* NbNiC in Pmma: r2SCAN mean atomic volume 11.3 A^3/atom
* triclinic Al4 F16 O4 in P-1, No. 2: r2SCAN+rVV10 largest site-resolved magnetic moment 0.30 μ_B, saturation magnetisation μ_0M_s 0.00 T, ferromagnetic stabilization energy relative to the lowest competing magnetic order -4 meV per magnetic atom